First-principles data

- Nd6DySe8 (#225): r²SCAN+rVV10 shear modulus 39 GPa, Young's modulus 99 GPa
- Hf4Co2In5 (#55), (100) slab: the study of adsorption in HSE06+D4 (starting from r²SCAN's structures) adsorption energy of O by HSE06+D4 -2.607 eV
- ZrRhGe (#62): r²SCAN+rVV10 shear modulus 90 GPa, Young's modulus 231 GPa
- PtGaGe (#216): r²SCAN, for its lowest face surface energy 0.87 J/m², work function 4.63 eV